DFT results

crystal; case; functional; remark; result
interstitial H in amorphous In-Ga oxide (In:Ga = 1:2); mean over sites; DFT-HSE06; "a learned potential made the glass; not checked against measurements; the RPA puts such levels lower in energy"; E_c − E(+1/-1) (q = -1: hydride only) -0.74 eV
molecular O₂ interstitial defect in amorphous InGaO (In/Ga = 3/1); site bordering a void, geometry at charge 0: spin-triplet O₂, one O without metal bonds, the other with d(O–In) = 2.49 Å; DFT-r2SCAN; "a learned potential made the glass; not checked against measurements, and a related check on crystals missed; one site in one model"; (-2/0) level's depth below the conduction band minimum -0.07 eV
substitutional F at the O site in a-InGaZnO with In:Ga:Zn = 1:3:6; O site originally coordinated by two Ga at 1.82 and 1.83 Å and one Zn at 1.98 Å; DD-PBE0; "a learned potential made the glass; not checked against measurements; one site in one model; the ion has left its site, so it's more like an interstitial near a neutral vacancy"; (-1/+1) level's depth below the conduction band minimum 0.26 eV
a-In-Ga-Zn-O (In:Ga:Zn = 1:4:1) containing an H_i defect; mean of the samples; HSE06 (relaxed in HSE06); "a learned potential made the glass; not checked against measurements; the RPA puts such levels lower in energy"; conduction band minimum minus the (+1/-1) transition level from the lowest formation energy over sites in each charge state (only the hydride included for -1) -0.46 eV